Computed values

formula & symmetry & case & method & remark & result \\
\hline
hydroxylated α-Al$_2$O$_3$(0001) surface with 15.3 nm⁻² of bridging OH & - & reaction O-H* + O-La(OH)2* → (O)2La(OH)* + H2O (condensation; following O-H* + LaCp3 → O-La(C5H5)2* + CpH and then O-La(C5H5)2* + H2O → O-La(C5H5)(OH)* + CpH and then O-La(C5H5)(OH)* + H2O → O-La(OH)2* + CpH; the grafted La is bonded to one O and two OH of the surface), 1.37 nm² cell & HSE06-D3(BJ)//r2SCAN+rVV10 & - & calculated energy gap of the unreacted thin slab including surface states 5.33 eV; pre-reaction HOMO level of the slab relative to E$_{vac}$ -6.20 eV; position of the initial slab's lowest empty electronic state relative to E$_{vac}$ -0.87 eV; calculated HOMO–LUMO gap of the thin slab at the TS (including surface states) 5.31 eV; calculated E$_{gap}$ (thin slab, incl. surface states, after reaction, any gas product removed) 4.99 eV; energy of the slab's highest occupied state with respect to vacuum after reaction and desorption of any gaseous byproduct -5.91 eV \\
clean monoclinic HfO$_2$(001) & - & ordered monolayer of the carboxylic acid C7HF5O2 (R-COOH → RCOO* + H*, R = pentafluorophenyl, H* on a surface anion), 1.9 molecules per nm², 1 per cell & r2SCAN+rVV10 on rev-vdW-DF2 geometries & not checked against measurements; the surface may rebuild to a lower form; the reference surface relaxed to a lower form & per-molecule reaction energy ΔE$_r$ (from the uncoated surface and gaseous reactant, ΔE$_r$ < 0 favorable) -3.40 eV \\
indium monophosphide & - & complex of a P vacancy and a S dopant on a P site, charge +1, spin 1/2, about C1 symmetry, nucleus: In with 2 P at 2.63 to 2.71 Å and 2 In at 3.22 to 3.23 Å, 3.22 Å from the atom with the most spin & r2SCAN on HSE06 geometries & this charge is never the stable one; the isotropic part lacks core polarization; in a test radical the isotropic part was over 25% off the all-electron value & A$_{iso}$(¹¹⁵In) -300 MHz; b(¹¹⁵In) (A∥ = a + 2b) 62.1 MHz \\
diffusion of O toward the bulk at the Si/Ti-terminated Ti$_5$Si$_3$(0001) surface & - & the most weakly bound atom of an adsorbed layer of 10.4 O atoms/nm² (5 per cell), with the others left on the surface, from its most stable site up to 2.15 Å deep to that 2.15 to 4.3 Å deep & r2SCAN+rVV10 + harmonic transition-state theory on rescaled rev-vdW-DF2 geometries and vibrations & not checked against measurements; the slab may have a lower magnetic state & log₁₀ rate constant (s⁻¹) at 200 °C -13.3; log₁₀ rate constant (s⁻¹) at 300 °C -8.7; log₁₀ rate constant (s⁻¹) at 400 °C -5.5 \\
rutile SnO2 & P42/mnm & Hf migration by the vacancy mechanism, path: the lowest for long-range travel along one line, on Sn's site, paired with a vacancy of Sn, charge -4 & DFT-r2SCAN & depends on the cell's size; not checked against measurements & lowest eigenvalue of the saddle-point elastic dipole tensor relative to the orientation-averaged ground state (positive for lattice expansion) -10.9 eV; intermediate principal component of the activation elastic dipole, saddle point minus orientation-averaged ground state (positive if it expands the crystal) -3.9 eV; largest principal value of the saddle-point elastic dipole tensor relative to the orientationally averaged ground-state dipole tensor (positive for lattice expansion) 15.7 eV \\
amorphous In-Zn oxide (In:Zn = 1:1) & - & In atom (bonded to 6 O at 2.12 to 2.30 Å), defect-free, quenched sample 6 & HSE06 on r2SCAN geometries & such values missed their lab check, which had only other elements; a learned potential made the glass & ¹¹⁵In quadrupolar coupling constant C_Q -173 MHz \\
thermal ALD of Mo on Mo(111) using MoO$_2$Br$_2$ and H$_2$ & - & doses: 10 Pa for 2 s then 100 Pa for 10 s, with 5 s purges & a mean-field microkinetic model on rev-vdW-DF2 (worse than guessing on published processes) & this model missed its lab check; a real surface may go on oxidising; by-products leave only because the model's crowding weakens their binding; self-limited growth & net Mo loading per cycle at T = 400 °C 1.2 atoms/nm² \\
PH3 adsorbed on bare TaC(100) & - & coverage 0.78 per nm², intact & rev-vdW-DF2 & - & shortest bond from adsorbate P to surface Ta 2.62 Å \\
the gas-phase ion-pair formation e⁻ + MoCl5(NiPr2) → MoCl5⁻ + NiPr2⁺ (rearranged) + e⁻ & - & - & r2SCAN-D4//ωB97X-D3(BJ) & not checked against measurements & E$_{th}$ (thermochemical, 0 K) 1.92 eV \\
reaction AlH2(Me-amd)* → AlH(Me-amd)* + H* on Al/Ru-terminated RuAl(110) & - & Me-amd: N,N'-dimethylacetamidinate & rev-vdW-DF2 & this method missed its lab check; the top lies below the separated reactants or products & intrinsic activation energy of the surface step, from the adsorbed reactant 0.06 eV; transition-state energy relative to the gas-phase reactant -3.88 eV \\
amorphous ternary oxide containing gallium and zinc in a mole ratio of 1 to 5 & - & O atom (bonded to 4 Zn at 1.93 to 2.15 Å) (the higher in coupling of 2 such), defect-free, quenched sample 5 & HSE06 on r2SCAN geometries & such values missed their lab check; a learned potential made the glass & ¹⁷O quadrupole coupling constant (C_Q) -3.00 MHz \\
amorphous ternary oxide containing indium and zinc in a mole ratio of 1 to 5 & - & Zn atom (bonded to 4 O at 1.93 to 1.99 Å), defect-free, quenched sample 3 & HSE06 on r2SCAN geometries & such values missed their lab check; a learned potential made the glass & ⁶⁷Zn quadrupolar coupling constant C_Q -14.1 MHz \\
Si(100)-(2×1), with one Cl on each dimer atom & - & etch step (*Si)2(*SiCl)CCl → the surface without it + CCl2(g) (CCl2 leaving, with its neighbour's Cl; C in place of the reacting Si atom), 1.18 nm² cell & HSE06-D3(BJ)//r2SCAN+rVV10 & its k-points omit Γ, so the gap may be too wide & calculated E$_{gap}$ (thin slab, incl. surface states, before reaction) 1.91 eV; E$_{HOMO}$ (slab, before reaction, vs. vacuum) -6.50 eV; lowest unoccupied orbital energy of the initial slab on the absolute vacuum scale -4.59 eV \\
the aqueous cleavage of the Si-H bond of SiH(OH)2-H by F⁻ & - & 3 further explicit waters, etchant at 1 mol/L, associative path & ωB97M-V/C-PCM//B3LYP-D4 & this method missed its lab check & activation free energy at 25 °C (largest rise from the reactants or any earlier minimum) 63.1 kJ mol⁻¹; log10 of the Eyring rate constant per bond (s⁻¹) at 25 °C and 1 M etchant 1.7 \\
monolayer Al$_2$S$_2$Se in the α-In$_2$Se$_3$ structure with atomic sequence S–Al–S–Al–Se from bottom to top & - & relaxed from a polar start, fourfold metal below and sixfold above & DFT-PBEsol & not checked against measurements & lattice constant a 3.618 Å; distance between the top and bottom atomic planes 5.92 Å; z of the middle anion minus the mean metal z 0.353 Å; out-of-plane 2D polarization (positive upward) -17.37 pC/m; electrostatic potential jump across the slab, top minus bottom vacuum -1.962 V \\
aqueous [Y(C3H2O4)2(H2O)5]⁻ & - & square antiprismatic, singlet, ligand bound by 3 carboxyl O; ligand, in any protonation state: malonate & B3LYP-D4/C-PCM with no outer waters & - & r(O–H) for the most positive H 0.971 Å; ZPVE 603.9 kJ mol⁻¹; ligancy of Y 8 \\
the aqueous cleavage of the Si-N bond of Si(OH)F2-NHSiH3 (a cluster model of silicon nitride) by F⁻ with NH4⁺ & - & 3 further explicit waters, etchant at 1 mol/L, its parts already together, associative path & ωB97M-V/SMD//B3LYP-D4 & this method missed its lab check; ωB97M-V's Si-N barriers are far below those from measured etch rates & gas-phase ΔE$_{el}$ part of the activation Gibbs energy at 25 °C 29.2 kJ mol⁻¹; ΔΔG‡_solv (continuum model, 25 °C) 31.9 kJ mol⁻¹; zero-point energy contribution to the Gibbs free energy of activation at 25 °C -14.4 kJ mol⁻¹; thermal enthalpy term ΔH‡_therm of the Gibbs energy of activation at 25 °C -2.2 kJ mol⁻¹; entropy term (-TΔS) of the free energy barrier at 25 °C 4.0 kJ mol⁻¹ \\
VOCl$_2$···CH$_3$Cl product complex formed by gas-phase abstraction from VOCl$_3$ by CH$_3$ & - & doublet & PBE0-D3(BJ)//ωB97X-D3(BJ) & not checked against measurements & enthalpy at 298 K with respect to the infinitely separated reactants -124.8 kJ mol⁻¹ \\
low quartz (silicon(IV) oxide) & - & complex of a S dopant on an O site and an Al dopant on a Si site, charge 0, spin 1/2, about C1 symmetry, nucleus: O with 2 Si at 1.62 Å, 3.11 Å from the atom with the most spin & DFT-HSE06 & - & isotropic hyperfine parameter a for ¹⁷O -10.6 MHz; anisotropic ¹⁷O hyperfine coupling constant b (A∥ = a + 2b) -3.14 MHz; ¹⁷O quadrupole coupling constant -5.38 MHz; quadrupolar asymmetry parameter η$_Q$ 0.26; ∫(ρ↑ − ρ↓) dV over the atom's Voronoi cell 0.023 electrons; site-projected net spin of s character (PAW sphere) 0.001 electrons \\
monoclinic tungstia & P2$_1$/c, monoclinic & Bi dopant on a W site, with the pure elements as reservoirs & r2SCAN with HSE06 band edges & not checked against measurements & formation energy for E$_F$ in the middle of the band gap 7.97 eV; ground-state defect charge for E$_F$ − E$_V$ = E$_g$/2 -1 e \\
m-ZrO$_2$ (-111) slab in vacuum (P21/c, 6 cation layers) & - & bare, doped with 2 Nd for Zr and 1 O vacancy per 44 Å² cell, dopants in the second cation layer & PBEsol on r2SCAN+rVV10 geometries & the same calculation in r2SCAN+rVV10 missed its lab check; includes a move of the O vacancy to the surface & energy of segregation from the centre of the film (negative if favourable) -0.445 eV per Nd \\
orthorhombic titanium disilicide & Cmcm, orthorhombic & Ti vacancy hopping, self-diffusion, axes a < c < b, rich limits set by the pure elements or spontaneous vacancies, ignoring other compounds & DFT-r2SCAN & this method missed its lab check; an upper bound; diffusion in real samples may be far faster & diffusion activation energy at the equilibrium vacancy concentration under Ti-rich conditions 8.24 eV; diffusion activation energy at the equilibrium vacancy concentration under Si-rich conditions 6.83 eV \\
HfZrO4 & Pc & F on O's site next to La on Hf's site, polar orthorhombic phase, Hf and Zr in alternate (001) planes, charge -1, spin 1/2, on the O site with 1 Hf and 2 Zr at a mean 2.11 Å, about C1 symmetry, nucleus: Zr with 6 O at 2.10 to 2.40 Å and 1 F at 2.16 Å, with the most spin & r2SCAN on HSE06 geometries & - & ∫(ρ↑ − ρ↓) dV over the atom's Voronoi cell 0.391 electrons \\
tetragonal titanium monoaluminide & P4/mmm, tetragonal & L10 structure, in compression along [110], other stresses relaxed & DFT-PBEsol & past the first instability in r2SCAN & true compressive stress at 26% compression 115.3 GPa; true compressive stress at 28% compression 141.6 GPa; true compressive stress at 30% compression 173.0 GPa \\